- amorphous SiO2 with 4.1 OH per nm², reaction O-H* + Ru(PhEt)(Et-chd) → O-Ru(PhEt)(Et-chd·H)* (Ru(PhEt)(Et-chd) = (1-ethyl-1,4-cyclohexadiene)(ethylbenzene)ruthenium) at a full inhibitor layer of bis(dimethylamino)dimethylsilane (bound by SiMe2(NMe2)2 + H* → SiC4H12N* + C2H7N; 2.1 per nm²), 1.45 nm² cell: r2SCAN+rVV10 (remark: not checked against measurements; a structure isn't fully relaxed; from a constrained structure, not a true saddle; includes a rearrangement of the surface; one patch of a glass that a learned potential made; the slab has a lower form) transition-state energy relative to the separated reactants 3.01 eV, activation energy from the adsorbed state 3.87 eV, change in transition-state energy due to the inhibitor (inhibited − uninhibited, most favorable site on each) 3.81 eV